Task: estimate the RPBE ΔSCF on r²SCAN+rVV10 geometries result for a surface Ru atom (bonded to 9 Ru, and to Cl and W of the adsorbate; 0.1 Å above the adsorbate-free surface's top heavy atom) beside reacted WOCl4 (split into Cl3OW (on Ru) and Cl (on Ru)) on bare Ru(0001) surface (coverage 0.99 × 10¹⁴ cm⁻²) (remark: its lab check passed, but had no case like this; other products may be lower).
Answer: binding energy E_b of the ruthenium 3d5/2 level with respect to the Fermi energy after calibration to one experimental line 279.78 eV and E_B(Ru 3d5/2) − E_B(substrate Ru 3d5/2) -0.22 eV